Computed values

ZnSr2TeO6 (P21/c), temperature: 300 by Boltzmann equation in PET-MAD, on a structure that the potential relaxed and DFT didn't -> orientationally averaged κ_ph at T = 300 K from the BTE with MLIP force constants 2.81 W/(m·K), highest principal lattice thermal conductivity at 300 K from the Peierls–Boltzmann equation with a machine-learned force field 2.89 W/(m·K), κ_L along the lowest-κ direction at 300 K (MLIP, BTE) 2.68 W/(m·K), ratio of κ_L along the most conductive direction to that along the least conductive at 300 K (Boltzmann transport, ML interatomic potential) 1.08, average lattice thermal conductivity without isotope scattering at 300 K from the Boltzmann transport equation with a machine-learned interatomic potential 2.82 W/(m·K), average phonon broadening relative to mode frequency at 300 K from the BTE with a machine-learning force field 3.4 %
GaInHgTe4 (I-4) by r2SCAN -> ΔE_f -0.39 eV/atom
SnPt4RhP (P4/mmm) by linear response in PBEsol -> electron-phonon coupling strength 0.13
IrBaLiH6 (R3m) by r2SCAN -> static ε_r 11.7
Cs4SnSiP4 (I222) by r2SCAN -> mean refractive index change per unit pressure 30.60 10⁻³ per GPa, max. AOFM for longitudinal acoustic waves 44.94 10⁻¹⁵ s³/kg, highest value of the Brillouin figure n⁷p²/(ρv) 803.6 10⁻⁹ m² s/kg
Mg9Sc2O9N2 (I4/mmm) by r2SCAN -> cell volume per atom 9.8 A^3/atom
Pb2K (Imma) by PBEsol -> ΔE_f -0.13 eV/atom
ordered Mg0.75Zn0.25 (I4/mmm) by r2SCAN -> calculated VBM–CBM gap 0.00 eV
BeNa2GeO4 (I-4) by r2SCAN -> ρ_calc 3.58 g cm⁻³, energy above the lowest-energy combination of other phases 10 meV per atom, cohesion energy 4.85 eV/atom
SnSrSe2 (C2/c) by DD-r2SCANH with spin-orbit coupling -> DD-r²SCANH direct–fundamental gap difference E_g,dir − E_g 0.02 eV
Ga2ReGe (P42/mnm) by r2SCAN -> magnetic moment 0.00 Bohr magnetons per atom
Ru3PaC (Pm-3m) by r2SCAN -> ΔE_f -0.33 eV/atom
ordered AgI0.75Br0.25 (Pm-3m) by r2SCAN+rVV10 -> effective mass of electrons 0.29 m0
TiK2O2F2 (Fmm2) by r2SCAN, of the electrons alone, at long wavelengths -> double refraction 0.382, index of refraction (n) 1.791
tetragonal WO3 (P4/nmm) by r2SCAN -> electronic contribution to the dielectric constant 5.87; vs measured: WO3 (P21/c): electronic permittivity = 5 (300 K)
Co3LiO4 (Cmmm) by r2SCAN+U -> cell volume per atom 9.3 A^3/atom